Calculated properties

formula & space group & case & method & remark & result \\
\hline
LaAlGe & I4$_{1}$md, no. 109 & - & optB88-vdW & doubtful & density of states within about 0.2 eV of the Fermi level 0.256 states/eV per atom \\
CuFeOSe & P4/nmm, no. 129 & at the lattice parameters of CuFeOS & SCAN & - & density of states within about 0.2 eV of the Fermi level 0.453 states/eV per atom; spin polarisation near the Fermi level -36.18 %; largest spin moment on one atom 3.793 μB \\
B2 CoGa & Pm$\bar{3}$m, no. 221 & - & PBEsol & - & density of states within about 0.2 eV of the Fermi level 0.639 states/eV per atom; mean Fermi velocity 2.487 10⁵ m/s \\
Cu3Au-type PdCu$_{3}$ & - & +1% biaxial strain parallel to (111) & r2SCAN+SOC & - & density of states within about 0.2 eV of the Fermi level 0.347 states/eV per atom; mean Fermi velocity 6.815 10⁵ m/s; energy relative to the unstrained cell 2.290 meV/atom; mean in-plane stress, positive in tension 2.800 GPa \\
SnCd$_{2}$SeTe$_{2}$ & P$\bar{3}$m1, no. 164 & - & TPSS & - & density of states within about 0.2 eV of the Fermi level 0.156 states/eV per atom \\
HfTiGeSi$_{3}$ & C2, no. 5 & uniaxially strained by +1% along [100] & LDA & - & density of states within about 0.2 eV of the Fermi level 0.347 states/eV per atom \\
Hf$_{2}$ZrNbN$_{4}$ & Cmmm, no. 65 & uniaxial strain ∥ [001]: -4.5%, transverse dimensions constant & PBEsol & - & density of states within about 0.2 eV of the Fermi level 0.330 states/eV per atom; energy relative to the unstrained cell 39.62 meV/atom; uniaxial stress, positive in tension -26.49 GPa \\
rock-salt ScS & Fm-3m & - & LDA+SOC & - & density of states within about 0.2 eV of the Fermi level 0.488 states/eV per atom; mean Fermi velocity 7.663 10⁵ m/s \\